Computed values

NbCuN2 (No. 166), (01-12) facet by DFT-r2SCAN -> γ_surf 0.7 J/m^2
In5ScS4 (No. 10) by r²SCAN+rVV10 -> mass density 4.85 g/cm3, energy above the convex hull of competing phases 40 meV atom⁻¹, cohesive energy 3.84 eV per atom, electronic density of states at the Fermi level N(E_F) 0.11 per eV per atom